Simulation summary

We ran BEEF-vdW on the (100) facet of orthorhombic palladium telluride (Pd₃Te₂) [Cmcm] (film thickness 7.8 Å) (remark: doubtful: it includes the strain energy of another functional's geometry) and found that its surface energy per unit area is 0.57 J m⁻².
When the (010) surface of Ca3Ir2Ge4 [C2/m] (6.4 Å film) is calculated with vdW-DF3-opt2 (remark: doubtful: it includes the strain energy of another functional's geometry), the surface energy per unit area is 1.17 J m⁻².
We ran DFT (LDA) on the (010) facet of orthorhombic titanium tantalum nickel silicide (TiTaNi₂Si₂) [Amm2] (film thickness 5.9 Å) (remark: doubtful: it includes the strain energy of another functional's geometry) and found that its surface energy per unit area is 2.38 J m⁻².
When the (112̄0) facet of rhombohedral Ba-Ir-Ni-Cu compound BaIrNiCu [R3m] (film thickness 4.2 Å) is calculated with DFT-PBEsol, the surface energy per unit area is 1.45 J m⁻².
We ran EAM (force field) on the (0001) surface of Co2PtNi3 [R-3m] (12.4 Å film) and found that its surface energy per unit area is 2.32 J m⁻².
When the (100) facet of tetragonal Ca-Au-Ga-Al compound CaAu₂GaAl [P4/nmm] (film thickness 4.3 Å) is calculated with optPBE-vdW (remark: doubtful: it includes the strain energy of another functional's geometry), the surface energy per unit area is 0.88 J m⁻².
We ran MS0 on the (010) facet of monoclinic bismuth aluminum telluride (BiAlTe₃) [P2₁/m] (film thickness 12.4 Å) (remark: doubtful: it includes the strain energy of another functional's geometry) and found that its surface energy per unit area is 0.17 J m⁻².
We ran DFT (LDA) on the (100) facet of tetragonal Rb₂SiH₅F [I4mm] (film thickness 8.6 Å) (remark: doubtful: it includes the strain energy of another functional's geometry) and found that its surface energy per unit area is 0.25 J m⁻².
When the (110) facet of tetragonal Mg-Sc-Hf compound MgSc₂Hf [P4/mmm] (film thickness 6.8 Å) is calculated with DFT-HSE06 (remark: doubtful: it includes the strain energy of another functional's geometry), the surface energy per unit area is 1.35 J m⁻².
When the (010) facet of monoclinic Ni-Cu-Al compound NiCu₄Al₂ [Cm] (film thickness 7.1 Å) is calculated with DFT-PBEsol, the surface energy per unit area is 1.85 J m⁻².
We ran DFT-r2SCAN on the (101̄1) facet of trigonal Sr₂CN₂F₂ [P3̄m1] (film thickness 9.6 Å) and found that its surface energy per unit area is 0.41 J m⁻².
When the (112̄0) facet of rhombohedral Co-Pd-Ni compound Co₃PdNi [R3m] (film thickness 5.1 Å) is calculated with DFT-r2SCAN (remark: doubtful: it includes the strain energy of another functional's geometry), the surface energy per unit area is 2.05 J m⁻².